Calculated properties

At the revTPSS level, Rb₂Se₅ [No. 12] shows a conduction-band effective mass of 0.69 m_e.

At the PBEsol level, GaInAg₂GeO₆ [No. 5] shows a conduction-band effective mass of 0.39 m_e.

According to LDA, a 2D slab of Bi₂SSeI₂ [No. 6] (3L) has a conduction-band effective mass of 0.22 m_e.

According to PBEsol, Cu₄C₄N₄SeS₃ [No. 8] (remark: doubtful) has a conduction-band effective mass of 0.82 m_e.

At the PBEsol level, Al₂AgCuSTe₃ [No. 1] shows a conduction-band effective mass of 0.14 m_e.

According to HSE06+D3(BJ), a 2D slab of Pt₂Sn₃S₁₀ [No. 12] (2L) (remark: doubtful) has a conduction-band effective mass of 0.93 m_e.

According to r2SCAN, Th2NSbO [I-4m2] (remark: doubtful) has a conduction-band effective mass of 0.25 m_e.

According to r2SCAN, GaIn₂Sc₂N₅ [No. 71] has a conduction-band effective mass of 0.16 m_e.

At the PBEsol level, NiPdHf₂Si₂ [No. 160] (remark: doubtful) shows a conduction-band effective mass of 0.68 m_e.

According to r2SCAN+D3(BJ)+SOC, Cu2HgSiSSe3 [Cm] has a conduction-band effective mass of 0.09 m_e.

According to PBEsol, Sr2Ca2S3O [Imm2] has a conduction-band effective mass of 0.42 m_e.

According to PBEsol, GaAl3SbPAs2 [Amm2] has a conduction-band effective mass of 0.21 m_e.

According to LDA, Sr₆Se₂TeS₃ [No. 8] (remark: doubtful) has a conduction-band effective mass of 0.38 m_e.

According to r2SCAN+rVV10, a 2D slab of PtSnSe₄ [No. 12] (2L) has a conduction-band effective mass of 0.44 m_e.

According to PBEsol, Ga₄Ag₄Se₇S [No. 1] has a conduction-band effective mass of 0.06 m_e.

At the TPSS level, Mg12S10TeSe [C2] shows a conduction-band effective mass of 0.28 m_e.

At the rVV10 level, a 2D slab of ZnCaAsCl [No. 166] (1-layer) shows a conduction-band effective mass of 0.08 m_e.

According to AK13, Ca₆Li₂NaN₃Se₃ [No. 12] has a conduction-band effective mass of 0.61 m_e.

At the r2SCAN level, a 2D slab of ScSeCl [No. 59] (1-layer) shows a conduction-band effective mass of 1.41 m_e.

According to PBEsol, Ba₂SbH [No. 129] has a conduction-band effective mass of 0.18 m_e.

According to HSE06, Y₂O₃ [No. 12] has a conduction-band effective mass of 0.76 m_e.

According to PBEsol, CdPb₂Se₂Te [No. 164] (remark: doubtful) has a conduction-band effective mass of 0.21 m_e.

According to r2SCAN, Li₄RbK₃Te₄ [No. 107] has a conduction-band effective mass of 0.27 m_e.

According to r2SCAN, Ag4Hg2SiGeS2Te6 [Cm] has a conduction-band effective mass of 0.10 m_e.

According to PBEsol, CdNa₂SiSe₄ [No. 121] has a conduction-band effective mass of 0.19 m_e.

At the HSE06+D3 level, ZrSHBr [No. 160] shows a conduction-band effective mass of 0.87 m_e.

According to rVV10, a 2D slab of C₂N₂H₅Cl [No. 36] (3L) has a conduction-band effective mass of 5.31 m_e.

At the rVV10 level, a sheet of In5Ga3Te4Se4 [Cm] (1 layer) shows a conduction-band effective mass of 0.33 m_e.

At the LDA level, Ca2Zr3O8 [C2/m] shows a conduction-band effective mass of 1.05 m_e.

According to r2SCAN+D4, Zn₂HgMgSe₂S₂ [No. 8] has a conduction-band effective mass of 0.15 m_e.

According to LDA, NbRbO₃ [No. 160] has a conduction-band effective mass of 1.33 m_e.

According to r2SCAN, Al₄LuLa₃O₁₂ [No. 229] has a conduction-band effective mass of 0.54 m_e.